We ran ωB97X-D3(BJ) on gaseous PtI⁺ (triplet, cation of: platinum monoiodide) (remark: the ion may have a lower form) and found that its zero-point energy is 0.014 eV and its harmonic wave number ν̃_harm is 232 cm-1.

We ran HSE06 on r²SCAN+rVV10 geometries on Ti-doped antipolar orthorhombic Pbca HfO2 with 6.25% of the cation sites occupied by Ti (in-plane lattice fixed to the polar phase's (001) plane at -1% biaxial strain, most stable orientation of this phase, one Hf30Ti2O64 special quasirandom structure) (remark: not checked against measurements) and found that its theoretical bandgap (counting any defect levels) is 4.74 eV.

We ran B2GP-PLYP-D3(BJ)//ωB97X-D3(BJ) on the gas-phase dissociative ionization e⁻ + SiCl3(dmp) → SiCl3⁺ + dmp + 2 e⁻ (dmp: 3-dimethylaminopropyl) (remark: not checked against measurements) and found that its 0 K thermochemical limit for the reaction is 11.74 eV.

When the elementary step Ta(CH3)3Cl2* + AlI2* → Ta(CH3)3Cl* + AlClI2* on Al-terminated Al3Ta(110) is calculated with r²SCAN+rVV10//rev-vdW-DF2 (remark: this method puts whole depositions too far uphill; an adsorbed state has a lower form, perhaps behind a barrier), the ΔEr (each adsorbed species calculated separately) is -2.30 eV.

When an isolated neutral Ar–Pb atom pair (lowest potential curve found, separated-atom asymptote set to zero) is calculated with scalar-relativistic r²SCAN (remark: not checked against measurements; lacks spin-orbit coupling, which matters here), the energy relative to the separated atoms at R = 1.6 Å is 19.56 eV, the energy relative to the separated atoms at R = 1.8 Å is 9.392 eV, the energy relative to the separated atoms at R = 2 Å is 4.437 eV, the energy relative to the separated atoms at R = 2.2 Å is 2.018 eV, the energy relative to the separated atoms at R = 2.4 Å is 0.850 eV and the energy relative to the separated atoms at R = 2.6 Å is 0.303 eV.

When a C atom (bonded to 3 H and N; one of 2 alike) of intact adsorbed HNMe2 on Ir(111), with a quarter layer of O in fcc hollows (2×2) (coverage 0.98 per nm²) is calculated with RPBE ΔSCF on r²SCAN+rVV10 geometries (remark: its lab check passed, but had no case like this), the binding energy of the C 1s photoemission line (zero at the Fermi level, calibrated using one measured line) is 285.29 eV.

When a surface O atom (bonded to 4 La; 1.1 Å below the adsorbate-free surface's top heavy atom) beside reacted acetic acid (split into C2H3O2 (on La) and H (on O)) on pristine hexagonal La2O3(0001) (adsorption density 0.83 nm⁻²) is calculated with r²SCAN ΔSCF on r²SCAN+rVV10 geometries (remark: its lab check passed, but had no case like this; the substrate's O line converged slowly; other products may be lower), the O 1s CLS in the initial-state approximation, relative to the substrate peak is -0.36 eV.

When interstitial H in amorphous In-Ga oxide (In:Ga = 1:1) (180-atom sample no. 5) is calculated with HSE06 (relaxed in HSE06) + transition-state theory with r²SCAN prefactors (remark: a learned potential made the glass; the activation energy is too high, to judge by measurements), the log10 of the defect diffusion coefficient in cm²/s for charge state +1 at 100 °C is -19.0, the log10 of the defect diffusion coefficient in cm²/s for charge state +1 at 200 °C is -15.1, the log10 of the defect diffusion coefficient in cm²/s for charge state +1 at 300 °C is -12.5 and the log10 of the defect diffusion coefficient in cm²/s for charge state +1 at 400 °C is -10.7.

When the reaction O-H* + SiMe3(NEt2) → O-SiMe2(NEt2)* + CH4 (first ligand exchange) on amorphous SiO2 with 4.1 OH per nm² (1.45 nm² cell) is calculated with r²SCAN+rVV10 (remark: this method missed its lab check on barriers; one patch of a glass that a learned potential made), the surface reaction barrier from the adsorbed reactant, E_act is 1.53 eV, the relative energy of the transition state (zero = separated reactants) is 0.47 eV, the reverse activation barrier measured from the adsorbed final state is 2.44 eV and the energetic span δE, max(Ej − Ei) with state j after state i, desorption included is 1.53 eV.

When a Ga atom (bonded to 4 O; 2.38 Å from the defect) at an O vacancy holding two H (charge +2; as one H on metal and a hydroxyl; the missing O was bonded to 1 Ga and 2 Zn; nearest metals Ga at 2.1 Å, Zn at 2.2 Å, Zn at 2.5 Å, Zn at 3.3 Å and Ga at 3.9 Å) in low-density non-crystalline InGaZnO4 (mass density 5.53 g/cm³) is calculated with LAK on r²SCAN geometries (remark: such values missed their lab check; a learned potential made the glass; the sign means little, as η is near 1), the ⁷¹Ga quadrupole coupling constant (C_Q) is 11.5 MHz.

We ran LC-ωPBE-D3(BJ)/SMD//B3LYP-D4 on the transformation of H2O plus Ge(OH)3(SGeH3) into Ge(OH)4 plus SH(GeH3) under aqueous conditions (undissociated species, c = 1 mol/L, pure H2O as implicit solvent only) (remark: checked against only a few measurements) and found that its reaction Gibbs energy ΔrG at 25 °C is 4.1 kJ mol⁻¹.

We ran transition-state theory on r²SCAN+rVV10 on (tert-butylimido)tris(dimethylamido)tantalum adsorbed on a full inhibitor layer of aniline (bound by aniline → C6H6N* + ½ H2; 2.0 per nm²), less one molecule per cell, on W(110) (clean surface) (in-plane cell area 1.48 nm², pressure of the gas 10 Pa) (remark: not checked against measurements; with estimated vibrations) and found that its log10 θeq of the intact molecule at 250 °C, neglecting reactions is 0.0.

We ran r²SCAN+rVV10 on B3-type Al0.67Sc0.33N with In at 12.5% cation-site occupancy (zero external stress, random alloy modelled by one Al26Sc16In6N48 SQS) (remark: not checked against measurements) and found that its lattice parameter a is 4.604 Å.

When a surface Ru atom (bonded to 9 Ru, and to N of the adsorbate; 0.1 Å above the adsorbate-free surface's top heavy atom; one of 4 alike) beside reacted Sn(NMe2)4 (split into C6H18N3Sn (on Ru) and C2H6N (on Ru)) on bare Ru(0001) slab (adsorption density 0.99 nm⁻²) is calculated with PBEsol ΔSCF on r²SCAN+rVV10 geometries (remark: its lab check passed, but had no case like this; other products may be lower), the binding energy of the Ru 3d5/2 photoemission line (zero at the Fermi level, calibrated using one measured line) is 279.82 eV and the binding energy offset of the ruthenium 3d5/2 photoemission peak from the substrate's own peak is -0.17 eV.

We ran r²SCAN on the Si adatom on Si-terminated ThSi2-type LaSi2(101) (top atoms shifted to the lowest form found in the cut's own cell) (remark: not checked against measurements) and found that its effective formation energy E_f,eff at T = 300 °C, referenced to the stoichiometric bulk is 0.26 eV.

When the gas-phase dissociation BCl(NEt2) → B(NEt2) + Cl is calculated with B2GP-PLYP-D3(BJ)//ωB97X-D3(BJ) (remark: not checked against measurements), the BDE(0 K) is 3.79 eV.

When substitutional Si on Ni sites at the NiAl(110)/TaN(0001) interface (WC-type TaN, Ta-terminated) (one solute per 1.51 nm² of interface, lattice-matched at 13:20 surface cells with a 16.1° twist, mismatch strain of 1.5% and -0.6% taken up by TaN) is calculated with RPBE (remark: not checked against measurements; an idealized interface, with no sites tried inside the TaN), the min E_seg vs. substitutional solute in bulk NiAl (E_seg < 0: segregation favored) is -1.35 eV.

We ran binary-encounter-Bethe (BEB) theory on Hartree-Fock orbitals with an ωB97M-V threshold on gaseous AlMe2(OH2) (name: aquadimethylaluminium) (remark: not checked against measurements) and found that its maximum total ionisation cross section by electron impact is 12.4 Å² and its electron energy at the ionization cross section maximum is 64 eV.

We ran transition-state theory on r²SCAN+rVV10 on the reaction Si-H* + AlMe2Cl → Si-AlMeCl* + CH4 (ligand exchange on a hydrogen-ended surface) on Si(100)-(2×1), with one H on each dimer atom (1.18 nm² cell) (remark: not checked against measurements) and found that its log10 of the rate constant (s⁻¹) for reaction from the adsorbed state at 300 °C is 2.4 and its log10 of the rate constant (s⁻¹) for reaction from the adsorbed state at 400 °C is 3.8.

We ran HSE on Cu on Hf's site in monoclinic HfO2 (P21/c) (charge -2, spin 1/2, about C1 symmetry, nucleus: O with 1 Cu at 1.91 Å and 2 Hf at 1.99 to 2.09 Å, 1.91 Å from the atom with the most spin) and found that its p-projected spin magnetization within the atom's PAW sphere is 0.047 electrons.

When a Si atom (bonded to 4 O at 1.61 to 1.63 Å; 5.3 Å into the amorphous SiO2 from the interface) in a stack of SiO2/Si(001) interface is calculated with HSE (remark: one small model of the interface), the IAO partial charge on Si in the ground state is 1.84 e.

We ran a collision-limit estimate on CCSD(T)//PBE0-D3(BJ) on the gas-phase reaction TeMe(NHMe) → TeMe + NHMe (remark: not checked against measurements; spin-orbit coupling is treated only roughly) and found that its upper bound on log10(k∞/s⁻¹) at 200 °C is -3.3, its upper bound on log10(k∞/s⁻¹) at 300 °C is 0.4 and its upper bound on log10(k∞/s⁻¹) at 400 °C is 3.0.

We ran RPBE on rescaled rev-vdW-DF2 geometries on a layer of atomic O on the Al-terminated θ-CuAl2(001) surface (9.6 O atoms/nm²) (remark: the same calculation in rev-vdW-DF2 missed its lab check on pure metals; the layer reconstructs the surface, and other reconstructions may be lower) and found that its mean adsorption energy per O atom (O taken from gaseous H2O minus H2, negative if exothermic) is -1.66 eV.

When a Cl atom (in Cl3Hf; bonded to Hf) of the adsorbed product of the step O-H* + HfCl4 → O-HfCl3* + HCl on surface-hydroxylated m-ZrO2(-111) (4.5 OH_br/nm²) (adsorption density 0.75 nm⁻²) is calculated with PBEsol ΔSCF on r²SCAN+rVV10 geometries (remark: its lab check passed, but had no case like this; the product may have lower forms), the chlorine 2p3/2 ionisation energy referred to the adsorbate-free surface's vacuum level after calibration against a single measured line is 203.22 eV.